compound & symmetry & method & remark & E_mix (ref. Ta₂Si and Ta₂Co, both I4/mcm) [meV per atom] \\
\hline
Ta4CoSi & I422 & vdW-DF-C09 & doubtful: it includes the strain energy of another functional's geometry & -32.02 \\